Computed values

Pb$_3$WO$_6$ [#12]
functional: OFR2
directional harmonic mean hole mass ⟨1/m$_h$*⟩⁻¹: 0.545 mₑ